bare (001) surface of monoclinic HfO2, surface Hf atom (bonded to 4 O and 2 H, and to Si of the adsorbate; 0.8 Å below the adsorbate-free surface's top heavy atom) beside intact adsorbed trisilylamine, adsorbate coverage of 0.95 per nm²; HSE06 ΔSCF on r2SCAN+rVV10 geometries (remark: its lab check passed, but had no case like this; the surface is metastable, as it has a lower form; its calibration, in a metal, may not carry over; at best metastable, as a reacted form is lower; a bond of the surface opens; less sure for a transition metal in a compound); core-level Hf 4f7/2 binding energy (from the vacuum level of the adsorbate-free surface, calibrated to one measured line) 21.96 eV